Simulation summary

According to r2SCAN+rVV10+SOC, Sb replacing Ta (SbTa) (site 1 of 2) in TaIr [Pmma] (substitution level 1/12) has a D(E) averaged from about 0.4 eV below to about 0.4 eV above EF of 0.708 states/eV per atom.
At the r2SCAN-L level, In replacing Al (InAl) (site 5 of 7) in CuAl3 [P-3m1] (8.33% In doping) shows a D(E) averaged from about 0.4 eV below to about 0.4 eV above EF of 0.357 states/eV per atom.
According to r²SCAN, AlGe13C2 [Cm] (intermediate defect pair) has a D(E) averaged from about 0.4 eV below to about 0.4 eV above EF of 0.149 states/eV per atom and a pair interaction energy (negative = attractive) of -0.014 eV.
According to HSE, NbPt9Zn2 [P4/mmm] has a D(E) averaged from about 0.4 eV below to about 0.4 eV above EF of 0.479 states/eV per atom.
According to GGA-PBEsol, Y2Co3AlGe4 [P-4m2] has a D(E) averaged from about 0.4 eV below to about 0.4 eV above EF of 0.674 states/eV per atom and a maximum atom-resolved spin moment of 0.000 μ_B.
According to GGA-PBEsol, Fe2PtPd [P2/m] has a D(E) averaged from about 0.4 eV below to about 0.4 eV above EF of 0.757 states/eV per atom, an electron spin polarization in an energy window around EF of -41.51 % and a maximum atom-resolved spin moment of 2.927 μ_B.
According to HSE06+D3(BJ), Cu replacing Ta (CuTa) (site 2 of 2) in 4Hb-TaSe2 [P63/mmc] (substitution level 1/12) has a D(E) averaged from about 0.4 eV below to about 0.4 eV above EF of 0.411 states/eV per atom.
At the r²SCAN level, Al replacing Si (AlSi) (4-fold site) in ThRuSi3 [I4mm] (substitution level 1/15) shows a D(E) averaged from about 0.4 eV below to about 0.4 eV above EF of 0.347 states/eV per atom.
According to r2SCAN+SOC, the neutral Se vacancy (VSe) (next to 2 Hf and 1 Ta) in a sheet of ordered Hf0.5Zr0.5TaSe4 (36 atoms per supercell) has a D(E) averaged from about 0.4 eV below to about 0.4 eV above EF of 0.320 states/eV per atom.
At the r²SCAN level, neutral interstitial Al (Al_i) in Ti2Al5 [I4/mmm] (35 atoms per supercell) shows a D(E) averaged from about 0.4 eV below to about 0.4 eV above EF of 0.598 states/eV per atom.
According to r2SCAN+D3(BJ), Hf2TaS5Te [P3m1] has a D(E) averaged from about 0.4 eV below to about 0.4 eV above EF of 0.323 states/eV per atom.
At the GGA-PBEsol level, As substituting for Ge (site 4 of 4) in Si5CGe4 [P1] (1 in 12) shows a D(E) averaged from about 0.4 eV below to about 0.4 eV above EF of 0.112 states/eV per atom.
At the HSE12s level, neutral antisite Ni on the Fe sublattice (NiFe) in FePt3Ni2 [Cmmm] (36 atoms per supercell) (remark: doubtful: the cells may be in different spin or electronic states, so their differences needn't come from the stated change) shows a D(E) averaged from about 0.4 eV below to about 0.4 eV above EF of 0.255 states/eV per atom, an electron spin polarization in an energy window around EF of -24.53 %, a net μ_spin per cell of 42.92 μ_B and a maximum atom-resolved spin moment of 3.861 μ_B.
According to HSE, I substituting for Se (site 2 of 2) in Y6Ge2SbSe3 [P-1] (1 in 12) has a D(E) averaged from about 0.4 eV below to about 0.4 eV above EF of 0.204 states/eV per atom.
At the BEEF-vdW level, Ti2IrO5 [C2/m] shows a D(E) averaged from about 0.4 eV below to about 0.4 eV above EF of 0.386 states/eV per atom, an electron spin polarization in an energy window around EF of 59.90 % and a maximum atom-resolved spin moment of 0.574 μ_B.
According to GGA-PBEsol, the neutral Au vacancy (VAu) (next to 1 Au, 4 In and 3 Sn) in Au4In3Sn2Sb [P3m1] (30 atoms per supercell) has a D(E) averaged from about 0.4 eV below to about 0.4 eV above EF of 0.403 states/eV per atom.